Simulation summary

According to r²SCAN ΔSCF on r²SCAN+rVV10 geometries, an O atom (in C6H15O3Si; bonded to C and Si; accepting an H bond from O) of reacted Si(OEt)4 (split into C6H15O3Si (on O) and C2H5O (on Si)) on dehydrated amorphous SiO₂ with strained, exposed Si sites and 1.4 free OH/nm² (surface coverage 0.69 nm⁻²) (remark: its lab check passed, but had no case like this; one small patch, and a learned potential made the glass; the surface is metastable, as it has a lower form; other products may be lower) has a core-level O 1s binding energy (from the vacuum level of the adsorbate-free surface, calibrated to one measured line) of 538.18 eV, a core-level O 1s binding-energy shift (relative to the substrate's own line) of 0.01 eV, an initial-state part of the O 1s shift (relative to the substrate's own line) of 0.16 eV and a final-state (screening) part of the O 1s shift (relative to the substrate's own line) of -0.15 eV.
At the PBEsol ΔSCF on r²SCAN+rVV10 geometries level, a surface O atom (bonded to Hf, and to Hf of the adsorbate; accepting an H bond from O; level with the adsorbate-free surface's top heavy atom) beside the adsorbed product of the step O-Hf(C5H5)(NMe2)2* + O3 → O-Hf(NMe2)2(C5H5O3)* (earlier: HfCp(NMe2)3 binds at O-H and loses NMe2 as HNMe2) on hydroxylated monoclinic HfO2(-111), with 2.3 terminal OH and 2.3 bridging OH per nm² (coverage 0.76 per nm²) (remark: its lab check passed, but had no case like this; the product may have lower forms) shows a core-level O 1s binding energy (from the vacuum level of the adsorbate-free surface, calibrated to one measured line) of 535.16 eV and a core-level O 1s binding-energy shift (relative to the substrate's own line) of -0.19 eV.
At the r²SCAN ΔSCF on r²SCAN+rVV10 geometries level, a surface O atom (bonded to 2 H; accepting 2 H bonds from O, donating an H bond to O; 0.5 Å above the adsorbate-free surface's top heavy atom) beside reacted MeCHO (bonded to the surface, from which H2O came loose) on non-crystalline Al₂O₃ carrying 7.2 OH per nm² of surface (surface coverage 0.90 nm⁻²) (remark: one small patch, and a learned potential made the glass; the surface is metastable, as it has a lower form; other products may be lower) shows a core-level O 1s binding energy (from the vacuum level of the adsorbate-free surface, calibrated to one measured line) of 538.30 eV, a core-level O 1s binding-energy shift (relative to the substrate's own line) of 2.27 eV, an initial-state part of the O 1s shift (relative to the substrate's own line) of 0.89 eV and a final-state (screening) part of the O 1s shift (relative to the substrate's own line) of 1.38 eV.